At the r²SCAN level, VCoPt (Imm2, No. 44) (spin polarization neglected) shows a bulk modulus of 260 GPa. At the HSE level, Li2Al2SeS3 (Pc) shows a theoretical energy gap of 4.97 eV. At the GGA-PBE level, Tb$_2$PtAl$_6$Si$_4$ (R$\bar{3}$m, No. 166) (remark: 4f moments left out) shows a net magnetization of 0.00 μB/atom. According to HSE, α-MnTe has a Heyd–Scuseria–Ernzerhof (HSE06) energy gap E$_g$ of 1.32 eV. Experiment gives it an optical gap of 1.3 eV (NiAs type, approximate value). At the GGA-PBE level, RbNbTe$_2$ (P6$_3$/mmc, No. 194) shows a theoretical energy gap of 0.60 eV. According to r²SCAN+rVV10, Rb$_8$O$_3$ (Pm$\bar{3}$m, No. 221) has a density of 3.57 g/cm³, a decomposition energy ΔE$_d$ (compound minus competing phases) of 127 meV atom⁻¹, a cohesive energy of 2.18 eV/atom and a density of states at the Fermi level of 0.06 per eV per atom. At the r²SCAN+rVV10 level, Ag$_2$TcCl$_6$ (Fm$\bar{3}$m, No. 225) shows a largest atomic magnetic moment of 1.98 μB, a volume magnetization μ$_{0M}$ of 0.00 T and an energy of the lowest non-ferromagnetic order relative to the ferromagnetic state of -35 meV per magnetic atom. At the r²SCAN+rVV10 level, BOF (P4$_2$/m, No. 84) shows a density of 2.91 g/cm³, a decomposition energy ΔE$_d$ (compound minus competing phases) of 23 meV atom⁻¹ and a cohesive energy of 6.10 eV/atom. According to GGA-PBE, Li$_4$SiB (R$\bar{3}$m, No. 166) has a density of 1.43 g/cm³, a cohesive energy of 3.01 eV/atom and a density of states at the Fermi level of 0.21 per eV per atom. At the r²SCAN level, BaMg$_2$P$_2$ (Pnma, No. 62) shows a mean atomic volume of 24.3 Å^3/atom. At the r²SCAN level, GdIrAgH6 (F-43m) (remark: the magnetic order is undecided) shows a largest atomic magnetic moment of 6.88 μB, a volume magnetization μ$_{0M}$ of 0.00 T, a magnitude of the spin polarisation P at the Fermi energy of 0.0 % and an energy of the lowest non-ferromagnetic order relative to the ferromagnetic state of -2 meV per magnetic atom. According to r²SCAN, magnetite (Fe$_3$O$_4$) (Fd$\bar{3}$m, No. 227) has a net magnetization of 0.57 μB/atom. In experiments on Fe3O4 (Fd-3m), the saturation moment per atom is 0.586 μB (approximate). According to r²SCAN+rVV10, TlAs (C2/m) has a net magnetization of 0.00 μB/atom. According to GGA-PBE, Zr$_5$Pb$_3$ (P6$_3$/mcm, No. 193) has a density of 9.39 g/cm³, a decomposition energy ΔE$_d$ (compound minus competing phases) of -9 meV atom⁻¹, a cohesive energy of 5.23 eV/atom and a density of states at the Fermi level of 0.64 per eV per atom. At the r²SCAN level, iodide of Millon's base (Hg$_2$NI) shows a net magnetization of 0.00 μB/atom. According to GGA-PBEsol, Zr$_2$CuP (P2$_1$/m, No. 11) has a mean atomic volume of 17.7 Å^3/atom.